Simulation summary

Crystal, Space group, Case, Method, Remark, Surface formation energy [J/m^2], experimental value
triclinic Ca3La2O12Sb2Sr, No. 1, (010)-oriented surface, DFT-r2SCAN, -, 1.21, -
orthorhombic In9Ni4Y11, No. 65, (110)-oriented surface, DFT-r2SCAN, -, 1.08, -
rhombohedral CaCu4P2, No. 166, (10-17)-oriented surface, DFT-r2SCAN, -, 1.00, -
orthorhombic PtSiTi, No. 62, (210)-oriented surface, r²SCAN+rVV10, -, 2.17, -
trigonal AgBi2Pt, No. 164, (01-11)-oriented surface, r²SCAN+rVV10, -, 0.82, -
triclinic La17O36ReSn6, No. 1, (110)-oriented surface, DFT-r2SCAN, perhaps lowered by a distortion, 0.64, -
trigonal OTi6, No. 162, (10-10)-oriented surface, DFT-r2SCAN, -, 2.13, -
Y2IrGe, Amm2, (111) surface, DFT-r2SCAN, -, 1.18, -
HfTaPd6, P4/mmm, (001) surface, DFT-r2SCAN, -, 2.01, -
trigonal sodium sulfite (Na2SO3), No. 147, (0001)-oriented surface, DFT-r2SCAN, may be polar, 0.80, -
trigonal As2CaCd2, No. 164, (10-12)-oriented surface, DFT-r2SCAN, -, 0.65, -
AgHg2AlTe4, I-42m, (102) surface, r²SCAN+rVV10, -, 0.36, -
CaIn2S4, Pnma, (100) surface, r²SCAN+rVV10, -, 0.70, -
rhombohedral trithiazyl trifluoride (N3S3F3), No. 148, (3-2-12)-oriented surface, r²SCAN+rVV10, -, 0.15, -
tetragonal cobalt distannide (CoSn2), No. 140, (321)-oriented surface, DFT-r2SCAN, -, 0.81, -
cubic vanadium (V), No. 229, (100)-oriented surface, DFT-r2SCAN, -, 2.60, "V (bcc, Im-3m): mean surface energy = 2.5 J/m²"
monoclinic NiPSn, No. 14, "(010)-oriented surface, NM calculation", DFT-r2SCAN, -, 1.05, -
Cd2ZnSe2S, Cmc21, (310) surface, r²SCAN+rVV10, -, 0.48, -
CuAu6Al2, Fmmm, (133) surface, r²SCAN+rVV10, -, 1.21, -
orthorhombic HfMnSi2, No. 55, (010)-oriented surface, DFT-r2SCAN, -, 2.11, -
BiSnSe2Br, C2/m, (100) surface, r²SCAN+rVV10, -, 0.22, -
rhombohedral Co8CuHf3, No. 160, (02-21)-oriented surface, DFT-r2SCAN, -, 2.49, -
monoclinic BrHg2I3, No. 8, (112)-oriented surface, r²SCAN+rVV10, -, 0.16, -
trigonal Cu2PbS4Si, No. 154, (01-11)-oriented surface, DFT-r2SCAN, may be polar, 0.43, -